YLuSe2F2 in R-3m, no. 166; DFT (PBE); elastic Debye temperature: 271.8 K
ScInGaAlO6 in R3; SevenNet-l3i5 (machine-learned potential); elastic Debye temperature: 587.5 K
In3PAsSb in Cm, no. 8; PET-MAD-S 1.6 (machine-learned potential); elastic Debye temperature: 228.4 K
Ti4Ru2C3N3 in Pm, no. 6; PET-MAD-S 1.6 (machine-learned potential); elastic Debye temperature: 668.5 K
HfGeZrTiO8 in P2; DFT (PBE); elastic Debye temperature: 423.4 K
ordered Zn0.75Cd0.25Te in P-43m, no. 215; bond-order (force field); elastic Debye temperature: 200.1 K
BaSr2Ti2SnO9 in P3m1; rigid-ion Morse (force field); elastic Debye temperature: 560.7 K
ZnGe2O5 in Cmcm; DFT (PBE); elastic Debye temperature: 508.5 K
ordered Sn0.25Si0.25Ge0.5 in P-4m2, no. 115; GFN1-xTB (tight binding); elastic Debye temperature: 271.3 K
ordered PbTe0.5S0.25Se0.25 in Pmmm, no. 47; DFT (PBEsol); elastic Debye temperature: 197.9 K
TiAgAl2 in P4/mmm, no. 123; DFT (PBEsol); elastic Debye temperature: 401.1 K
TiNbC2 in P4/mmm, no. 123; MACE-MPA-0 (machine-learned potential); elastic Debye temperature: 831.4 K
CuInSTe in R3m; DFT (PBEsol); elastic Debye temperature: 180.8 K
MgZn3Si4O12 in C2; rigid-ion Morse (force field); elastic Debye temperature: 538.5 K
La5YTa2O14 in C2/m, no. 12; MACE-MPA-0 (machine-learned potential); elastic Debye temperature: 416.1 K
ordered In0.25Ga0.75As0.5Sb0.5 in Cm, no. 8; SevenNet-0 (machine-learned potential); elastic Debye temperature: 198.9 K
ordered Sn0.5Si0.5O2 in I41md, no. 109; DFT (PBEsol); elastic Debye temperature: 623.8 K
Sn3PbSeS3 in P4/mmm, no. 123; DFT (PBEsol); elastic Debye temperature: 256.9 K
Ba4Hf2Zr2S11O in I4/mmm, no. 139; SevenNet-0 (machine-learned potential); elastic Debye temperature: 290.0 K
CsRbPtI6 in F-43m, no. 216; r2SCAN meta-GGA; elastic Debye temperature: 101.4 K
InGa2Al3P6 in Cm; PET-MAD-S 1.6 (machine-learned potential); elastic Debye temperature: 428.2 K
Ru2AlGe in P4/mmm, no. 123; DFT (PBE); elastic Debye temperature: 458.6 K
ordered In0.625Al0.25Ga0.125Te in C2, no. 5; PET-OMat-S (machine-learned potential); elastic Debye temperature: 152.7 K
CaMgSi in F-43m, no. 216; MACE-MPA-0+D3(BJ) (machine-learned potential); elastic Debye temperature: 468.5 K